Computed values

r2SCAN meta-GGA predicts that IrBaPH (P4/nmm, No. 129) has a V/N of 19 Å³ per atom.
r2SCAN meta-GGA predicts that RhLi4H5 (I4/mmm, No. 139) has a magnetic moment of 0.0 μB per atom.
r²SCAN+rVV10 gives Zn2PO5H (P-1, No. 2) a density ρ of 4.23 g/cc, a ΔE vs. competing phases of -20 meV/atom and an E_coh of 4.57 eV per atom. Measurements on it find a density of 4.12 g/cm³ (tarbuttite, measured specific gravity).
r2SCAN meta-GGA gives Li8ZrO6 (R-3) a heat of formation of -2.4 eV per atom. Experimentally, Li8ZrO6 (R-3) has a formation enthalpy of -2.4631 eV/atom (298 K).
r2SCAN meta-GGA predicts that ZnNiY (P63/mmc, No. 194) has a calculated energy gap of 0.0 eV.
r²SCAN+rVV10 predicts that W2Ti3O11Cl2 (P-1, No. 2) has a V/N of 14 Å³ per atom.
r2SCAN meta-GGA gives PtSbTe (P213, No. 198) a density ρ of 10.25 g/cc, a ΔE vs. competing phases of 50 meV/atom, an E_coh of 3.92 eV per atom and a DOS(EF) of 0.41 per eV per atom.
r2SCAN meta-GGA predicts that Li4Al3H12(BH4) (I-4) has a heat of formation of -0.2 eV per atom.
r²SCANh predicts that Al3NaP2Se2 (P-4m2, No. 115) has a heat of formation of -1.0 eV per atom.
r2SCAN meta-GGA predicts that Th3GeO8 (I-42m, No. 121) has a V/N of 14 Å³ per atom.
GGA-PBE gives SmIr4B4 (P42/n) a density ρ of 13.65 g/cc, a ΔE vs. competing phases of -56 meV/atom and a DOS(EF) of 0.28 per eV per atom.
r2SCAN meta-GGA gives C14 Cr2Ti (P63/mmc, No. 194) a modulus of rigidity of 74 GPa and an E of 198 GPa.
HSE06 hybrid DFT predicts that NbKCl6 (P21, No. 4) has a calculated smallest valence-to-conduction band separation at the same k-point of 3.34 eV.
r2SCAN meta-GGA gives Li3Mo6S8 (R3) (remark: the magnetic order is undecided) a magnetic moment of 0.1 μB per atom.
r2SCAN meta-GGA predicts that Au3La3Ca4 (P63mc, No. 186) has a magnetic moment of 0.1 μB per atom.
r²SCAN+U gives AlVO3 (R3c) a V/N of 9 Å³ per atom.